Computed values

Task: estimate the LAK result for an O-for-N substitution (O_{N}) (next to 2 Hf and 4 Zr) in ordered Hf0.8Zr0.2N (I4/mmm) (20% O).
Answer: average DOS within approximately ±0.4 eV of the Fermi level 0.317 states/eV per atom

Q: What does DFT-PBEsol give for a neutral N vacancy (V_{N}) in TiNbCN (R3m) (28-atom cell, from the pure elements)?
A: The formation enthalpy is 2.12 eV.